First-principles data

In₂CdS₂Se₂ [C2]; r2SCAN meta-GGA; length of lattice vector a 8.187 Å; unit-cell parameter b 11.38 Å; lattice constant c 5.811 Å; ρ 4.815 g/cm^3; average nearest-neighbor distance 2.528 Å; angle β between the conventional lattice vectors a and c 134.1 °
η-manganese(II) nitride [I4/mmm], -1.6% [001] uniaxial strain; r2SCAN meta-GGA; magnetic moment 0.00 μB/atom
Zn2Y2Cu2As3P [Cm]; HSE06 hybrid DFT; computed direct band gap 0.534 eV; hole effective mass mh* harmonically averaged over directions 0.181 m0
TaMo₂TiSi₄ [Pmm2], -1.5% [010] uniaxial strain; HSE06 hybrid DFT; computed E_gap 0.00 eV
VTa₂SiC₄ [P3m1], lattice fixed to that of Ta₂NbSiC₄; r2SCAN meta-GGA; DOS within ~0.2 eV of EF 0.541 states/eV per atom
Ir2InGa [P4/mmm]; r2SCAN meta-GGA; E_f -0.30 eV/atom
PbSi3CGe3 [Pmm2], +3.6% biaxial strain in the (100) plane; r2SCAN+SOC; DOS within ~0.2 eV of EF 0.026 states/eV per atom
ordered Cd₀.₈Hg₀.₂S₀.₈Te₀.₂ [Imm2]; TPSS (remark: doubtful: it includes the strain energy of another functional's geometry); E_f -0.45 eV/atom
ordered Hf₁.₅Zr₀.₅N₂Se [Cm]; DFT (PBEsol); polycrystalline longitudinal sound velocity 5.441 km s⁻¹; isotropic aggregate VS 3.005 km s⁻¹; Debye temperature derived from elastic moduli 406.3 K
MoTi [I4/mmm], lattice fixed to that of TiNb; r2SCAN+SOC; DOS within ~0.2 eV of EF 1.416 states/eV per atom
AgLaN [P4/nmm]; r2SCAN meta-GGA; DOS within ~0.2 eV of EF 0.179 states/eV per atom; Drude plasma energy ħω_p averaged over directions 3.686 eV; intraband plasma frequency ωp (E ∥ ab) 3.960 eV; bare c-axis plasma frequency ωp,c 3.064 eV; directionally averaged resistivity–mean free path product 28.50 10⁻¹⁶ Ω m²; basal-plane ρλ 25.36 10⁻¹⁶ Ω m²
AgPbO₂ [P4/mmm]; r2SCAN meta-GGA (remark: without LO-TO splitting); highest optical phonon frequency at Γ 531 1/cm